DFT results

Within Hartree-Fock, a neutral B vacancy in VB2F8 (C2/m) (33-atom cell) is found to have a net spin magnetisation per cell of 6 μ_B and a largest local spin magnetic moment μ_spin of 1.785 μ_B.